{"compound": "cubic ruthenium aluminide", "space_group": "#221", "system": "V_Ru–F complex, F coordinated by 2 Al and 2 Ru", "method": "DFT-r2SCAN", "nearest F–Al separation [angstrom]": 1.97, "nearest F–Ru separation [angstrom]": 2.48, "distance from F to the nearest ideal Ru lattice site (vacant) [angstrom]": 0.96}